Calculated properties

## a-SiOCN containing 11 at.% H (Si₄₀O₄₀N₁₈C₁₀H₁₄ cell), reaction Si-O + CH3OH → Si-OCH3 + H-O of one molecule with one Si-O bond, at a typical Si–O–Si linkage of 120°, breaking bond 1.64 Å, target Si bonded to 2 O and 2 C, leaving O to 2 Si
transition-state theory on r2SCAN+rVV10 results
remark: not checked against measurements; the glass is a bond-switching model; other bonds change too; the attacked bond doesn't fully break; no tunnelling or back reaction
log10 of the pre-exponential factor in s⁻¹ at 25 °C, including the zero-point contribution: 10.5
decadic logarithm of the rate coefficient in s⁻¹ for a molecule in the site neighbouring the bond at 400 °C: -10.1
log₁₀ k_eff (effective rate per bond in s⁻¹, equilibrium with 1 bar gas, 400 °C): -12.2
log10 of the pre-exponential factor in s⁻¹ at 400 °C, including the zero-point contribution: 10.3
decadic logarithm of the rate coefficient in s⁻¹ for a molecule in the site neighbouring the bond at 900 °C: -1.5
log₁₀ k_eff (effective rate per bond in s⁻¹, equilibrium with 1 bar gas, 900 °C): -5.6

## GeSe₂ (amorphous), reaction Se-Se + HCl → Se-Cl + H-Se of one molecule with one Se-Se bond, typical homopolar bond of 2.35 Å, target Se with 1 Se and 1 Ge neighbours, departing Se with 1 Se and 1 Ge neighbours, making 96° with the bond
transition-state theory on r2SCAN+rVV10 results
remark: not checked against measurements; a learned potential made the glass; other bonds change too; the highest of 2 saddles; the attacked bond doesn't fully break; no tunnelling or back reaction
log10 of the pre-exponential factor in s⁻¹ at 25 °C, including the zero-point contribution: 13.7
decadic logarithm of the rate coefficient in s⁻¹ for a molecule in the site neighbouring the bond at 400 °C: 1.5
log₁₀ k_eff (effective rate per bond in s⁻¹, equilibrium with 1 bar gas, 400 °C): -3.8
log10 of the pre-exponential factor in s⁻¹ at 400 °C, including the zero-point contribution: 13.2
decadic logarithm of the rate coefficient in s⁻¹ for a molecule in the site neighbouring the bond at 900 °C: 6.4
log₁₀ k_eff (effective rate per bond in s⁻¹, equilibrium with 1 bar gas, 900 °C): 0.6

## hydrogenated amorphous silicon carbide (SiC:H) with 42% H (modelled as Si40C44H60), reaction Si-H + HBr → Si-Br + H2 of one molecule with one Si-H bond, at one 1.49 Å bond picked as typical, with the attacked Si bonded to 2 H and 2 C, and the leaving H to 1 Si
transition-state theory on r2SCAN+rVV10 results
remark: not checked against measurements; the glass is a bond-switching model; no tunnelling or back reaction
log10 of the pre-exponential factor in s⁻¹ at 25 °C, including the zero-point contribution: 13.0
decadic logarithm of the rate coefficient in s⁻¹ for a molecule in the site neighbouring the bond at 400 °C: 4.5
log₁₀ k_eff (effective rate per bond in s⁻¹, equilibrium with 1 bar gas, 400 °C): -6.1
log10 of the pre-exponential factor in s⁻¹ at 400 °C, including the zero-point contribution: 12.9
decadic logarithm of the rate coefficient in s⁻¹ for a molecule in the site neighbouring the bond at 900 °C: 8.1
log₁₀ k_eff (effective rate per bond in s⁻¹, equilibrium with 1 bar gas, 900 °C): -0.9

## GeSe (amorphous), reaction Ge-Ge + NH3 → Ge-NH2 + H-Ge of one molecule with one Ge-Ge bond, at one 2.5 Å bond picked for a low transition state, with the attacked Ge bonded to 4 Ge, and the leaving Ge to 3 Se and 1 Ge at angles of 92°, 93° and 148° to the bond
transition-state theory on r2SCAN+rVV10 results
remark: not checked against measurements; a learned potential made the glass; a higher saddle may lie on the way; no tunnelling or back reaction
log10 of the pre-exponential factor in s⁻¹ at 900 °C, including the zero-point contribution: 13.7